r²SCAN+rVV10 run on Ge2SbSe3 (space group P2_1/m, #11) finished: interband imaginary permittivity ε″ at 0.5 eV = 7.7, interband imaginary permittivity ε″ at 0.75 eV = 8.3, interband imaginary permittivity ε″ at 1 eV = 9.8, interband imaginary permittivity ε″ at 1.25 eV = 5.9, interband imaginary permittivity ε″ at 1.5 eV = 8.4, interband imaginary permittivity ε″ at 2 eV = 9.3
r²SCAN run on Tm5Ni2In4 (space group Pbam, #55) finished: average Bader volume of Tm = 17.2 Å3, average Bader volume of Ni = 20.5 Å3, average Bader volume of In = 29.3 Å3
r²SCAN run on Ca4AcO(BO3)3 (space group Cm, #8) finished: average Bader volume of Ca = 12.1 Å3, average Bader volume of Ac = 21.3 Å3, average Bader volume of B = 1.7 Å3, average Bader volume of O = 16.4 Å3
r²SCAN+rVV10 shifted to the HSE06 gap run on Cs2SrI2Cl2 (space group I4/mmm) finished: RI at 589 nm (polarization ⊥ c) = 1.74, index of refraction for c-polarized light (589 nm) = 1.77